Calculated properties

With r²SCAN, we obtain for Ti₃NiAl₂O (Fd3̄m) an elastic constant (C11) of 346 GPa, an elastic constant (C12) of 81.5 GPa and an elastic constant (C44) of 128 GPa.
With r²SCAN, we obtain for K₃PdF₆ (P2₁/c) an elastic constant (C46) of -1.2 GPa.
With r²SCAN, we obtain for FeU₂Se₅ (C2/c) an elastic constant (C46) of 0.4 GPa.
With r²SCAN, we obtain for BaSc2O(BO3)2 (R32) an elastic constant (C11) of 118 GPa, an elastic constant (C12) of 54.0 GPa, an elastic constant (C13) of 55.0 GPa, an elastic constant (C33) of 94.6 GPa, an elastic constant (C44) of 6.6 GPa and an elastic constant (C14) of 2.1 GPa.
With r²SCAN, we obtain for NbSi (Pnma) an elastic constant (C44) of 107 GPa, an elastic constant (C55) of 99.0 GPa and an elastic constant (C66) of 153 GPa.
Calculations on Y₂CoNiAl₄ (Amm2) with r²SCAN yield an elastic constant (C44) of 45.0 GPa, an elastic constant (C55) of 64.2 GPa and an elastic constant (C66) of 101 GPa.
Calculations on La₅As₄S (Immm) with r2SCAN+rVV10 yield an elastic constant (C44) of 31.1 GPa, an elastic constant (C55) of 74.2 GPa and an elastic constant (C66) of 31.9 GPa.
With r²SCAN, we obtain for ordered LiTa₀.₅Nb₀.₅O₃ (R3) an elastic constant (C11) of 223 GPa, an elastic constant (C12) of 59.5 GPa, an elastic constant (C13) of 76.3 GPa, an elastic constant (C33) of 262 GPa, an elastic constant (C44) of 75.2 GPa and an elastic constant (C14) of 3.6 GPa.